DFT results

1. Ge1 S3 Sc6 in P2_1/m: DFT-r2SCAN elongation of the Wulff polyhedron 1.02, flatness of the Wulff polyhedron 1.067, Wulff area ratio A_{hkl}/A_total for the dominant form 21 %, weighted surface energy γ̄ (Wulff shape) 1.03 J/m^2, E_f of a 5 nm nanoparticle -1.297 eV/atom, equilibrium morphology sphericity 0.93
2. Mg4 Nb2 O9 in P-3c1: DFT-r2SCAN elongation of the Wulff polyhedron 1, flatness of the Wulff polyhedron 1.128, Wulff area ratio A_{hkl}/A_total for the dominant form 36 %, weighted surface energy γ̄ (Wulff shape) 1.28 J/m^2, E_f of a 5 nm nanoparticle -2.891 eV/atom, equilibrium morphology sphericity 0.94
3. Sc2Rh3Au3 in Pmmm: r²SCAN+rVV10 elongation of the Wulff polyhedron 1, flatness of the Wulff polyhedron 1.07, Wulff area ratio A_{hkl}/A_total for the dominant form 38 %, weighted surface energy γ̄ (Wulff shape) 2.094 J/m^2, E_f of a 5 nm nanoparticle -0.445 eV/atom, equilibrium morphology sphericity 0.96
4. Bi4 Sm5 Te1 in I4/m: r²SCAN+rVV10 elongation of the Wulff polyhedron 1, flatness of the Wulff polyhedron 1, weighted surface energy γ̄ (Wulff shape) 0.66 J/m^2, E_f of a 5 nm nanoparticle -1.114 eV/atom, equilibrium morphology sphericity 0.81, A({001})/A_total from the Wulff construction 33.4 %
5. In1 La4 Mg3 in R-3m: r²SCAN+rVV10 elongation of the Wulff polyhedron 1.02, flatness of the Wulff polyhedron 1, weighted surface energy γ̄ (Wulff shape) 0.96 J/m^2, E_f of a 5 nm nanoparticle -0.021 eV/atom, equilibrium morphology sphericity 0.94
6. Ba2 Mo1 O4 in I4/mmm: DFT-r2SCAN elongation of the Wulff polyhedron 1, flatness of the Wulff polyhedron 1.77, Wulff area ratio A_{hkl}/A_total for the dominant form 48 %, weighted surface energy γ̄ (Wulff shape) 0.789 J/m^2, E_f of a 5 nm nanoparticle -2.594 eV/atom, equilibrium morphology sphericity 0.83
7. S4 Ta2 Tl1 in Imm2: r²SCAN+rVV10 elongation of the Wulff polyhedron 1.07, flatness of the Wulff polyhedron 3.55, Wulff area ratio A_{hkl}/A_total for the dominant form 58 %, weighted surface energy γ̄ (Wulff shape) 0.49 J/m^2, E_f of a 5 nm nanoparticle -1.033 eV/atom, equilibrium morphology sphericity 0.70
8. η-Zr4Cu2O: DFT-r2SCAN elongation of the Wulff polyhedron 1, flatness of the Wulff polyhedron 1, weighted surface energy γ̄ (Wulff shape) 1.938 J/m^2, E_f of a 5 nm nanoparticle -0.741 eV/atom, equilibrium morphology sphericity 0.99